Calculated properties

We ran HSE06 on a K-on-Ge substitution in α-GeSe (remark: this charge state isn't settled) and found that its distance from the K atom to its nearest neighbour, Se (charge -1) is 3.08 Å and its displacement of the K atom from the lattice site (charge -1) is 0.56 Å.